DFT results

Task: estimate the transition-state theory on rev-vdW-DF2//r²SCAN+rVV10 result for the reaction N-H* + Si2Cl6 → N-Si(SiCl3)Cl2* + HCl (first ligand exchange; SiCl3 = trichlorosilyl) on Si(100)-(2×1), with one NH2 and one H on each dimer, and every NH2 on the same side of the row (1.18 nm² cell) (remark: r2SCAN+rVV10 missed its lab check on barriers; the products lie above the transition state).
Answer: log10 k for the surface reaction of the adsorbed reactant (k in s⁻¹, 400 °C) 11.8

Task: estimate the transition-state theory on RPBE//r²SCAN+rVV10 result for the reaction O-Ru(EtCp)* + H2O + H2O → O-Ru(OH)* + EtCpH + H2O (co-reactant's ligand exchange; following O-H* + Ru(EtCp)(dmpd) → O-Ru(EtCp)* + Hdmpd; the grafted Ru is bonded to one O and one OH of the surface; dmpd = 2,4-dimethylpentadienyl) on α-cristobalite SiO$_2$(101) with single silanols (one OH per surface Si) at 4.9 per nm² (surface cell area 1.63 nm²) (remark: r2SCAN+rVV10 missed its lab check on barriers; a lower path may exist; a spin crossing wasn't calculated; the products lie above the transition state).
Answer: log10 k (s⁻¹) for barrier crossing from the adsorbed state, 100 °C -1.8, log10 k (s⁻¹) for barrier crossing from the adsorbed state, 200 °C 1.2, log10 k (s⁻¹) for barrier crossing from the adsorbed state, 300 °C 3.2 and log10 k (s⁻¹) for barrier crossing from the adsorbed state, 400 °C 4.6